* diamond(111) with complete H termination of the top C atoms, one H each, ordered monolayer of the alkene C8H8 (C-H* + R-CH=CH2 → C-CH2CH2R*, R = phenyl), packing density 5.21 molecules/nm², 2 per supercell: BEEF-vdW on rev-vdW-DF2 geometries (remark: this kind of calculation missed its lab check; such changes were mostly too negative) ΔΦ (vacuum level shift, no band bending) -0.29 eV
* bare β-Ga2O3(010), ordered monolayer of the alcohol C8H18O (R-OH → RO* + H*, R = octyl, H* on a surface anion), packing density 4.37 molecules/nm², 3 per supercell: rev-vdW-DF2 (remark: this kind of calculation missed its lab check; such changes were mostly too negative) ΔΦ (vacuum level shift, no band bending) -1.74 eV
* bare W(110), ordered monolayer of the phosphonic acid C7H9O3P (R-PO(OH)2 → RPO3H* + ½ H2, R = benzyl), 4.04 molecules per nm², 2 per cell: r2SCAN+rVV10 on rev-vdW-DF2 geometries (remark: this kind of calculation missed its lab check; such changes were mostly too negative) ΔWF upon coating -2.58 eV
* bare Cu(100) surface, ordered monolayer of C6H6O (R-OH → RO* + ½ H2, R = phenyl), packing density 3.94 molecules/nm², 2 per supercell: rev-vdW-DF2 (remark: this kind of calculation missed its lab check; such changes were mostly too negative) ΔWF upon coating -0.55 eV
* bare Al(111) surface, ordered monolayer of the sulfonic acid C12H26O3S (R-SO3H → RSO3* + ½ H2, R = dodecyl), packing density 4.84 molecules/nm², 1 per supercell: BEEF-vdW on rev-vdW-DF2 geometries (remark: this kind of calculation missed its lab check; such changes were mostly too negative; a thicker slab binds a little more weakly) ΔWF upon coating -1.90 eV
* clean RuAl(110) surface, ordered monolayer of the phosphonic acid C6H6F9O3P (R-PO(OH)2 → RPO3H* + ½ H2, R = 1H,1H,2H,2H-perfluorohexyl), packing density 3.19 molecules/nm², 2 per supercell: optB88-vdW on rev-vdW-DF2 geometries (remark: this kind of calculation missed its lab check; r2SCAN+rVV10's magnetism here may be an artefact; such changes were mostly too negative; noisy by about 0.05 eV) ΔWF upon coating -0.17 eV
* clean MgO(100) surface, ordered monolayer of the amine C8H19N (R-NH2 → RNH2*, R = octyl), packing density 3.79 molecules/nm², 1 per supercell: rev-vdW-DF2 (remark: this kind of calculation missed its lab check; such changes were mostly too negative) ΔΦ (vacuum level shift, no band bending) -1.37 eV
* clean hexagonal La2O3(0001), ordered monolayer of the thiol C4H10S (R-SH → RS* + H*, R = butyl, H* on a surface anion), packing density 2.99 molecules/nm², 2 per supercell: BEEF-vdW on rev-vdW-DF2 geometries (remark: this kind of calculation missed its lab check; such changes were mostly too negative; includes a rearrangement of the surface) ΔΦ (vacuum level shift, no band bending) -0.31 eV
* bare Ta(110), ordered monolayer of the phosphonic acid C6H6F9O3P (R-PO(OH)2 → RPO3H* + ½ H2, R = 1H,1H,2H,2H-perfluorohexyl), 3.72 molecules per nm², 2 per cell: rev-vdW-DF2 (remark: this kind of calculation missed its lab check; such changes were mostly too negative) ΔWF upon coating -0.38 eV
* alpha-phase Al2O3 with a clean exposed (1-102) plane, ordered monolayer of the carboxylic acid C5H10O2 (R-COOH → RCOO* + H*, R = butyl, H* on a surface anion), packing density 2.74 molecules/nm², 2 per supercell: rev-vdW-DF2 (remark: this kind of calculation missed its lab check; such changes were mostly too negative) ΔΦ (vacuum level shift, no band bending) -1.05 eV
* bare Ru(10-10), ordered monolayer of the thiol C8H18S (R-SH → RS* + ½ H2, R = octyl), 3.49 molecules per nm², 2 per cell: r2SCAN+rVV10 on rev-vdW-DF2 geometries (remark: this kind of calculation missed its lab check; such changes were mostly too negative) ΔWF upon coating -0.84 eV
* bare Pt(111), ordered monolayer of the carboxylic acid C13H26O2 (R-COOH → RCOO* + ½ H2, R = dodecyl), 3.75 molecules per nm², 1 per cell: r2SCAN+rVV10 on rev-vdW-DF2 geometries (remark: this kind of calculation missed its lab check; such changes were mostly too negative) ΔWF upon coating -1.84 eV
* bare Ni(111) surface, ordered monolayer of the phosphonic acid C8H19O3P (R-PO(OH)2 → RPO3* + H2, R = octyl), packing density 4.81 molecules/nm², 1 per supercell: BEEF-vdW on rev-vdW-DF2 geometries (remark: this kind of calculation missed its lab check; such changes were mostly too negative) ΔWF upon coating -0.98 eV
* bare Re(0001), ordered monolayer of the carboxylic acid C5H10O2 (R-COOH → RCOO* + ½ H2, R = butyl), 3.81 molecules per nm², 1 per cell: BEEF-vdW on rev-vdW-DF2 geometries (remark: this kind of calculation missed its lab check; such changes were mostly too negative) ΔWF upon coating -1.31 eV
* hydroxylated monoclinic HfO2(001), with 7.6 bridging OH per nm², ordered monolayer of the silanetriol C8H20O3Si (O-H* + R-Si(OH)3 → O-Si(OH)2R* + H2O, R = octyl), 3.79 molecules per nm², 1 per cell: rev-vdW-DF2 (remark: this kind of calculation missed its lab check; such changes were mostly too negative; the silanes aren't cross-linked) ΔΦ (vacuum level shift, no band bending) -0.59 eV
* clean rutile TiO2 (110) surface, ordered monolayer of the thiol C11H25NS (R-SH → RS* + H*, R = 11-aminoundecyl, H* on a surface anion), packing density 3.49 molecules/nm², 2 per supercell: rev-vdW-DF2 (remark: this kind of calculation missed its lab check; sensitive to the slab's thickness; such changes were mostly too negative; protons moved, so the layer isn't quite the equation's product) ΔΦ (vacuum level shift, no band bending) -1.33 eV